Computed values

Q: What does r2SCAN meta-GGA give for a Ga atom (bonded to 4 O; 3.24 Å from the defect) at interstitial H (charge -1; as a hydroxyl; nearest metals Ga at 2.5 Å, In at 2.7 Å, In at 2.8 Å, In at 3.2 Å and Ga at 3.2 Å) in amorphous InGaZnO_x (In/Ga/Zn molar ratio 1/4/1) (remark: not checked against measurements; a learned potential made the glass; metals trap two of the electrons, and in HSE06 such forms are almost never as stable as charge +1; without the cell's charged background, about 0.2 eV higher per unit of positive charge; with the core hole its sign may differ)?
A: The initial-state Ga 1s binding-energy shift (relative to its element's mean in the defect-free film) is -0.14 eV and the initial-state Ga 1s binding-energy shift (relative to the same atom without the defect) is -0.02 eV.

Q: What does r2SCAN meta-GGA give for a Ga atom (bonded to 5 O; 3.05 Å from the defect) at an O vacancy holding two H (charge +2; as one H on metal and a hydroxyl; the missing O was bonded to 3 Ga; nearest metals Ga at 2.0 Å, Ga at 2.1 Å, Ga at 2.3 Å, Ga at 2.8 Å and Ga at 3.1 Å) in amorphous In-Ga oxide (In:Ga = 1:2) (remark: not checked against measurements; a learned potential made the glass; without the cell's charged background, about 0.2 eV higher per unit of positive charge; with the core hole its sign may differ)?
A: The initial-state Ga 1s binding-energy shift (relative to its element's mean in the defect-free film) is 0.24 eV and the initial-state Ga 1s binding-energy shift (relative to the same atom without the defect) is 0.21 eV.

Q: What does r2SCAN meta-GGA give for a Ga atom (bonded to 4 O; 1.66 Å from the defect) at an O vacancy with one H 4.3 Å away (charge -1; as H on metal; the missing O was bonded to 1 In and 2 Ga; the metals nearest to the vacant site are Ga at 1.6 Å, Ga at 1.7 Å, In at 1.8 Å, Ga at 2.7 Å and Ga at 4.2 Å) in a-In-Ga-O (cation ratio In:Ga = 1:1) (remark: not checked against measurements; a learned potential made the glass; metals trap two of the electrons, and in HSE06 such forms are almost never as stable as charge +1; without the cell's charged background, about 0.2 eV higher per unit of positive charge; with the core hole its sign may differ)?
A: The initial-state Ga 1s binding-energy shift (relative to its element's mean in the defect-free film) is 0.07 eV and the initial-state Ga 1s binding-energy shift (relative to the same atom without the defect) is 0.05 eV.

Q: What does r2SCAN meta-GGA give for a Ga atom (with a share of the trapped electrons; neighbours O at 1.88, 1.96 and 2.01 Å; nearest metal Ga at 2.50 Å; 3.27 Å from the defect) at interstitial H (charge -1; as a hydroxyl; nearest metals Ga at 2.4 Å, Ga at 2.4 Å, Ga at 2.5 Å, Ga at 3.0 Å and Ga at 3.2 Å) in amorphous Ga$_2$O$_3$ (remark: not checked against measurements; a learned potential made the glass; metals trap two of the electrons; without the cell's charged background, about 0.2 eV higher per unit of positive charge; with the core hole its sign may differ)?
A: The initial-state Ga 1s binding-energy shift (relative to its element's mean in the defect-free film) is -0.22 eV and the initial-state Ga 1s binding-energy shift (relative to the same atom without the defect) is -0.38 eV.

Task: estimate the r2SCAN meta-GGA result for a Ga atom (bonded to 6 O; 3.41 Å from the defect) at an O vacancy holding two H (charge 0; as two H on metals; the missing O was bonded to 3 Ga; nearest metals Ga at 1.7 Å, Ga at 1.9 Å, Ga at 2.3 Å, Ga at 3.3 Å and Ga at 3.4 Å) in a-Ga-Zn-O (cation ratio Ga:Zn = 5:1) (remark: not checked against measurements; a learned potential made the glass; with the core hole its sign may differ).
Answer: initial-state Ga 1s binding-energy shift (relative to its element's mean in the defect-free film) -0.28 eV and initial-state Ga 1s binding-energy shift (relative to the same atom without the defect) -0.05 eV

Task: estimate the r2SCAN meta-GGA result for a Ga atom (bonded to 4 O; 3.90 Å from the defect) at an O vacancy with one H 2.2 Å away (charge -1; as H on metal; the missing O was bonded to 2 Ga and 1 Zn; the metals nearest to the vacant site are Ga at 1.2 Å, Zn at 1.9 Å, Ga at 2.4 Å, Ga at 2.7 Å and Zn at 3.1 Å) in a-Ga-Zn-O (cation ratio Ga:Zn = 2:1) (remark: not checked against measurements; a learned potential made the glass; metals trap two of the electrons; without the cell's charged background, about 0.2 eV higher per unit of positive charge; with the core hole its sign may differ).
Answer: initial-state Ga 1s binding-energy shift (relative to its element's mean in the defect-free film) -0.13 eV and initial-state Ga 1s binding-energy shift (relative to the same atom without the defect) -0.07 eV

Task: estimate the r2SCAN meta-GGA result for a Ga atom (with a share of the trapped electrons; neighbours O at 1.96, 2.00, 2.02 and 2.02 Å; nearest metal In at 2.77 Å; 1.91 Å from the defect) at an O vacancy holding one H (charge -1; as H on metal; the missing O was bonded to 1 In and 2 Ga; nearest metals In at 1.7 Å, Ga at 1.9 Å, Ga at 2.4 Å, In at 3.2 Å and Ga at 3.4 Å) in a-In-Ga-O (cation ratio In:Ga = 2:1) (remark: not checked against measurements; a learned potential made the glass; it may ionize in a larger cell; metals trap two of the electrons, and in HSE06 such forms are almost never as stable as charge +1; without the cell's charged background, about 0.2 eV higher per unit of positive charge; with the core hole its sign may differ).
Answer: initial-state Ga 1s binding-energy shift (relative to its element's mean in the defect-free film) -0.12 eV and initial-state Ga 1s binding-energy shift (relative to the same atom without the defect) -0.17 eV

Q: What does r2SCAN meta-GGA give for a Ga atom (bonded to 4 O; 3.30 Å from the defect) at an O vacancy (charge 0; the missing O was bonded to 4 Ga; nearest metals Ga at 1.5 Å, Ga at 2.0 Å, Ga at 2.3 Å, Ga at 2.4 Å and Ga at 3.3 Å) in a-In-Ga-O (cation ratio In:Ga = 1:5) (remark: not checked against measurements; a learned potential made the glass; with the core hole its sign may differ)?
A: The initial-state Ga 1s binding-energy shift (relative to its element's mean in the defect-free film) is 0.27 eV and the initial-state Ga 1s binding-energy shift (relative to the same atom without the defect) is -0.16 eV.

Task: estimate the r2SCAN meta-GGA result for a Ga atom (bonded to 4 O; 3.11 Å from the defect) at interstitial H (charge -1; as H on metal; nearest metals In at 1.8 Å, In at 2.2 Å, Zn at 2.4 Å, Ga at 3.1 Å and Ga at 3.3 Å) in amorphous InGaZnO$_4$ (remark: not checked against measurements; a learned potential made the glass; usually not the lowest form at this charge; includes a lasting rearrangement of the glass; without the cell's charged background, about 0.2 eV higher per unit of positive charge; with the core hole its sign may differ).
Answer: initial-state Ga 1s binding-energy shift (relative to its element's mean in the defect-free film) 0.23 eV and initial-state Ga 1s binding-energy shift (relative to the same atom without the defect) 0.15 eV

Task: estimate the r2SCAN meta-GGA result for a Ga atom (with a share of the trapped electrons; neighbours O at 1.84, 1.87 and 1.87 Å; nearest metal In at 2.60 Å; 3.5 Å from the defect) at an O vacancy holding one H (charge -1; as H on metal; the missing O was bonded to 4 In; nearest metals In at 2.2 Å, In at 2.3 Å, In at 2.5 Å, In at 2.6 Å and Ga at 3.5 Å) in amorphous InGaZnO_x (In/Ga/Zn molar ratio 3/1/1) (remark: not checked against measurements; a learned potential made the glass; it may ionize in a larger cell; metals trap two of the electrons, and in HSE06 such forms are almost never as stable as charge +1; without the cell's charged background, about 0.2 eV higher per unit of positive charge; with the core hole its sign may differ).
Answer: initial-state Ga 1s binding-energy shift (relative to its element's mean in the defect-free film) 0.18 eV and initial-state Ga 1s binding-energy shift (relative to the same atom without the defect) 0.07 eV

Q: What does r2SCAN meta-GGA give for a Ga atom (bonded to 4 O; 3.59 Å from the defect) at an O vacancy holding one H (charge +1; as H on metal; the missing O was bonded to 2 In, 1 Ga and 1 Zn; nearest metals Ga at 2.1 Å, In at 2.2 Å, Zn at 2.3 Å, In at 2.9 Å and Ga at 3.5 Å) in amorphous In-Ga-Zn oxide (In:Ga:Zn = 2:3:1) (remark: not checked against measurements; a learned potential made the glass; without the cell's charged background, about 0.2 eV higher per unit of positive charge; with the core hole its sign may differ)?
A: The initial-state Ga 1s binding-energy shift (relative to its element's mean in the defect-free film) is -0.21 eV and the initial-state Ga 1s binding-energy shift (relative to the same atom without the defect) is -0.01 eV.

Task: estimate the r2SCAN meta-GGA result for a Ga atom (bonded to 4 O; 3.40 Å from the defect) at interstitial H (charge -1; as H on metal; nearest metals Ga at 1.6 Å, Zn at 2.1 Å, Ga at 2.9 Å, Zn at 3.0 Å and Zn at 3.3 Å) in a-Ga-Zn-O (cation ratio Ga:Zn = 1:1) (remark: not checked against measurements; a learned potential made the glass; usually not the lowest form at this charge; without the cell's charged background, about 0.2 eV higher per unit of positive charge; with the core hole its sign may differ).
Answer: initial-state Ga 1s binding-energy shift (relative to its element's mean in the defect-free film) 0.28 eV and initial-state Ga 1s binding-energy shift (relative to the same atom without the defect) 0.07 eV

Task: estimate the r2SCAN meta-GGA result for a Ga atom (bonded to 4 O; 2.30 Å from the defect) at an O vacancy with one H 3.9 Å away (charge -1; as H on metal; the missing O was bonded to 2 Ga and 1 Zn; the metals nearest to the vacant site are Zn at 1.2 Å, Ga at 1.8 Å, Ga at 2.2 Å, Zn at 3.1 Å and Zn at 3.6 Å) in amorphous In-Ga-Zn oxide (In:Ga:Zn = 1:3:2) (remark: not checked against measurements; a learned potential made the glass; metals trap two of the electrons, and in HSE06 such forms are almost never as stable as charge +1; includes a lasting rearrangement of the glass; without the cell's charged background, about 0.2 eV higher per unit of positive charge; with the core hole its sign may differ).
Answer: initial-state Ga 1s binding-energy shift (relative to its element's mean in the defect-free film) 0.27 eV and initial-state Ga 1s binding-energy shift (relative to the same atom without the defect) 0.52 eV

Q: What does r2SCAN meta-GGA give for a Ga atom (bonded to 4 O; 2.37 Å from the defect) at interstitial H (charge -1; as a hydroxyl; nearest metals Ga at 2.4 Å, Ga at 2.5 Å, In at 3.1 Å, Ga at 3.3 Å and Ga at 3.3 Å) in amorphous In-Ga-Zn oxide (In:Ga:Zn = 1:2:1) (remark: not checked against measurements; a learned potential made the glass; metals trap two of the electrons, and in HSE06 such forms are almost never as stable as charge +1; includes a lasting rearrangement of the glass; without the cell's charged background, about 0.2 eV higher per unit of positive charge; with the core hole its sign may differ)?
A: The initial-state Ga 1s binding-energy shift (relative to its element's mean in the defect-free film) is 0.84 eV and the initial-state Ga 1s binding-energy shift (relative to the same atom without the defect) is 0.29 eV.

Task: estimate the r2SCAN meta-GGA result for a Ga atom (bonded to 4 O; 2.66 Å from the defect) at an O vacancy holding two H (charge 0; as two H on metals; the missing O was bonded to 1 Ga and 3 Zn; nearest metals Zn at 1.6 Å, Ga at 2.0 Å, Zn at 2.2 Å, Zn at 2.3 Å and Ga at 3.3 Å) in a-Ga-Zn-O (cation ratio Ga:Zn = 1:5) (remark: not checked against measurements; a learned potential made the glass; with the core hole its sign may differ).
Answer: initial-state Ga 1s binding-energy shift (relative to its element's mean in the defect-free film) -0.19 eV and initial-state Ga 1s binding-energy shift (relative to the same atom without the defect) -0.12 eV

Task: estimate the r2SCAN meta-GGA result for a Ga atom (neighbours O at 1.85, 1.93, 1.94 and 2.05 Å; H at 1.65 Å; nearest metal Zn at 2.70 Å; 1.65 Å from the defect) at interstitial H (charge -1; as H on metal; nearest metals Ga at 1.6 Å, In at 1.9 Å, Zn at 2.7 Å, Zn at 3.0 Å and Ga at 3.2 Å) in amorphous InGaZnO_x (In/Ga/Zn molar ratio 2/1/3) (remark: not checked against measurements; a learned potential made the glass; usually not the lowest form at this charge; without the cell's charged background, about 0.2 eV higher per unit of positive charge; with the core hole its sign may differ).
Answer: initial-state Ga 1s binding-energy shift (relative to its element's mean in the defect-free film) -0.11 eV and initial-state Ga 1s binding-energy shift (relative to the same atom without the defect) 0.09 eV

Q: What does r2SCAN meta-GGA give for a Ga atom (bonded to 4 O; to 5 O without the defect; 2.24 Å from the defect) at an O vacancy (charge 0; the missing O was bonded to 1 In and 2 Ga; nearest metals In at 1.6 Å, Ga at 1.7 Å, Ga at 2.2 Å, Zn at 3.4 Å and Zn at 3.5 Å) in amorphous InGaZnO_x (In/Ga/Zn molar ratio 2/1/1) (remark: not checked against measurements; a learned potential made the glass; with the core hole its sign may differ)?
A: The initial-state Ga 1s binding-energy shift (relative to its element's mean in the defect-free film) is 0.56 eV and the initial-state Ga 1s binding-energy shift (relative to the same atom without the defect) is 0.47 eV.

Q: What does r2SCAN meta-GGA give for a Ga atom (bonded to 4 O; 3.32 Å from the defect) at an O vacancy (charge 0; the missing O was bonded to 1 In, 1 Ga and 2 Zn; nearest metals Ga at 1.6 Å, Zn at 1.7 Å, In at 2.1 Å, Zn at 2.6 Å and Ga at 3.3 Å) in amorphous InGaZnO_x (In/Ga/Zn molar ratio 1/1/4) (remark: not checked against measurements; a learned potential made the glass; with the core hole its sign may differ)?
A: The initial-state Ga 1s binding-energy shift (relative to its element's mean in the defect-free film) is -0.32 eV and the initial-state Ga 1s binding-energy shift (relative to the same atom without the defect) is 0.01 eV.

Task: estimate the r2SCAN meta-GGA result for a Ga atom (bonded to 4 O; 3.87 Å from the defect) at interstitial H (charge -1; as a hydroxyl; nearest metals Ga at 2.3 Å, Zn at 2.4 Å, In at 3.0 Å, Ga at 3.1 Å and In at 3.1 Å) in amorphous InGaZnO_x (In/Ga/Zn molar ratio 1/1/2) (remark: not checked against measurements; a learned potential made the glass; it may ionize in a larger cell; metals trap two of the electrons, and in HSE06 such forms are almost never as stable as charge +1; without the cell's charged background, about 0.2 eV higher per unit of positive charge; with the core hole its sign may differ).
Answer: initial-state Ga 1s binding-energy shift (relative to its element's mean in the defect-free film) 0.01 eV and initial-state Ga 1s binding-energy shift (relative to the same atom without the defect) -0.10 eV

Task: estimate the r2SCAN meta-GGA result for a Ga atom (bonded to 4 O; 3.67 Å from the defect) at interstitial H (charge -1; as H on metal; nearest metals Zn at 1.6 Å, Zn at 1.7 Å, Ga at 2.5 Å, Zn at 2.9 Å and Zn at 2.9 Å) in a-Ga-Zn-O (cation ratio Ga:Zn = 1:2) (remark: not checked against measurements; a learned potential made the glass; usually not the lowest form at this charge; includes a lasting rearrangement of the glass; without the cell's charged background, about 0.2 eV higher per unit of positive charge; with the core hole its sign may differ).
Answer: initial-state Ga 1s binding-energy shift (relative to its element's mean in the defect-free film) -0.06 eV and initial-state Ga 1s binding-energy shift (relative to the same atom without the defect) 0.03 eV

Task: estimate the r2SCAN meta-GGA result for a Ga atom (bonded to 4 O; 3.90 Å from the defect) at an O vacancy (charge 0; the missing O was bonded to 1 Ga and 3 Zn; nearest metals Zn at 1.5 Å, Ga at 2.2 Å, Zn at 2.4 Å, Zn at 2.6 Å and Ga at 3.1 Å) in amorphous InGaZnO_x (In/Ga/Zn molar ratio 1/3/6) (remark: not checked against measurements; a learned potential made the glass; it may ionize in a larger cell; with the core hole its sign may differ).
Answer: initial-state Ga 1s binding-energy shift (relative to its element's mean in the defect-free film) 0.00 eV and initial-state Ga 1s binding-energy shift (relative to the same atom without the defect) -0.04 eV